Calculated properties

Q: What does transition-state theory on rev-vdW-DF2//r2SCAN+rVV10 give for the reaction O-H* + Hf(OiPr)4 → O-Hf(OiPr)3* + iPrOH (Hf(OiPr)4 = tetraisopropoxohafnium) at a full inhibitor layer of bis(dimethylamino)dimethylsilane (bound by SiMe2(NMe2)2 + H* → SiC4H12N* + C2H7N; 1.7 per nm²) on a-HfO2 slab with 6.7 surface OH per nm² (in-plane cell area 1.19 nm², pressure of the gas 10 Pa) (remark: not checked against measurements; a surface atom is drawn up, over an unknown barrier; one patch of a glass that a learned potential made; with estimated vibrations)?
A: The EA (Arrhenius) for volatile product desorption at 250 °C is 0.50 eV and the 250 °C desorption rate constant of the gaseous product, as log10(k/s⁻¹) is 12.6.